Calculated properties

[r2SCAN+rVV10] Cs₂LiAlCl₆ in Fm3̄m, #225 (remark: without LO-TO splitting): highest Γ-point phonon frequency = 335 cm-1
[HSE] Ba2TiSiO6 in Cm: calculated energy band gap = 5.32 eV